DFT results

When HfCl4 adsorbed on a full inhibitor layer of butanoic acid (bound by nPrCOOH → C4H7O2* + ½ H2; 6.3 per nm²), less one molecule per cell, on bare Ru(0001) (1.57 nm² cell) is calculated with r²SCAN+rVV10, the d(Hf_mol···C_inh), shortest is 3.78 Å, the vertical distance of the precursor's Hf above the undisturbed layer's highest heavy atom is 3.0 Å and the net Bader charge on the adsorbed molecule is 0.00 e.